When holes in Ba2Sr2Bi2S (space group I4/mmm) is calculated with r2SCAN+SOC (remark: The undoped crystal's own electrons and holes change the coefficient by 10 μV/K or more up to 10¹⁸ per cm³ at 600 K and up to 10¹⁹ at 900 K, and the second set's often at heavier doping and lower temperature too. Those values hang on the gap, and on giving electrons and holes the same relaxation time. r2SCAN usually makes a gap too narrow. HSE06 gives these bands a gap of 0.60 eV), the highest power factor over relaxation time (300 K) is 6.4 ×10¹⁰ W/(m K² s), the highest power factor over relaxation time (600 K) is 13 ×10¹⁰ W/(m K² s) and the highest power factor over relaxation time (900 K) is 18 ×10¹⁰ W/(m K² s).

When MoTe₂ (molybdenum(IV) telluride) (space group P6̄m2, no. 187) (evaluated at temperature T = 300 K) is calculated with r2SCAN+rVV10, the cubic forces at classical thermal displacements percent of harmonic is 14, the four phonon percent of heat carrying phonons scattering is 3 and the tunnelling percent of conductivity is 0.00.